Simulation summary

Crystal & System & Functional & Remark & Result \\
\hline
hydroxylated monoclinic ZrO2(-111), with 4.5 bridging OH per nm², after replacing 4.5 OH per nm² by F & surface area of 1.33 nm² per cell & r2SCAN+rVV10 & - & mean Bader charge per added fluorine atom bonded to 2 Zr -0.77 e; r(F-Zr), average bond length for added F atoms bonded to 2 Zr 2.154 angstrom \\
initially bare MgO(100), after replacing 2.8 O per nm² by 2 F each & 1.41 nm² cell & r2SCAN+rVV10 & a rebuilt layer, which a real surface needn't reach & mean Bader charge per added fluorine atom bonded to 4 Mg -0.94 e; r(F-Mg), average bond length for added F atoms bonded to 4 Mg 2.083 angstrom \\
initially bare C-type (bixbyite) In2O3(111) after 2-for-1 substitution of Cl for O at 3.4 O sites per square nanometer & surface area of 1.78 nm² per cell & r2SCAN+rVV10 & a rebuilt layer, which a real surface needn't reach & mean Bader charge per added chlorine atom bonded to 3 In -0.62 e; r(Cl-In), average bond length for added Cl atoms bonded to 3 In 2.705 angstrom \\
a rearranged form of amorphous Al2O3 with OH, after adsorbing 1.8 HF per nm² & 1.11 nm² cell & r2SCAN+rVV10 & a rebuilt layer, which a real surface needn't reach; one patch of a glass that a learned potential made & mean Bader charge per added hydrogen atom bonded to 1 O 0.61 e; r(H-O), average bond length for added H atoms bonded to 1 O 0.966 angstrom \\
initially bare a-HfO2 after replacement of 5.0 O/nm² with Br (2 Br per O replaced) & surface area of 1.20 nm² per cell & r2SCAN+rVV10 & a rebuilt layer, which a real surface needn't reach; one patch of a glass that a learned potential made & mean Bader charge per added bromine atom bonded to 2 Hf -0.64 e; r(Br-Hf), average bond length for added Br atoms bonded to 2 Hf 2.763 angstrom \\
H/Pt(111) with 15.0 H atoms nm⁻² adsorbed on the originally clean surface & surface area of 0.80 nm² per cell & r2SCAN+rVV10 & a rebuilt layer, which a real surface needn't reach; r2SCAN+rVV10's magnetism here may be an artefact & mean Bader charge per added hydrogen atom bonded to 1 Pt 0.03 e; r(H-Pt), average bond length for added H atoms bonded to 1 Pt 1.541 angstrom \\
initially bare Al(100), after adsorbing 9.4 O per nm² & 1.27 nm² cell & r2SCAN+rVV10 & a rebuilt layer, which a real surface needn't reach & mean Bader charge per added oxygen atom bonded to 3 Al -1.78 e; r(O-Al), average bond length for added O atoms bonded to 3 Al 1.853 angstrom \\
Cl/Si(100), coverage 5.1 Cl nm⁻², adsorbed on the clean p(2×2) buckled-dimer reconstruction & surface area of 1.18 nm² per cell & r2SCAN+rVV10 & - & mean Bader charge per added chlorine atom bonded to 1 Si -0.76 e; r(Cl-Si), average bond length for added Cl atoms bonded to 1 Si 2.062 angstrom \\